DFT results

* monoclinic ZrO2 in P21/c, Li migration by the interstitial mechanism, path: the lowest for long-range travel within one plane, charge +1: r2SCAN meta-GGA (remark: not checked against measurements) migration barrier 1.11 eV
* dihafnium silicide in I4/mcm, No. 140, Hf-Si divacancy: DFT (PBEsol) (remark: the same calculation in r2SCAN missed its lab check on diffusion in compounds) activation energy for migration along [001] 0.83 eV, E_a of diffusion along [001], formation energy included, stoichiometric material at 300 °C 6.87 eV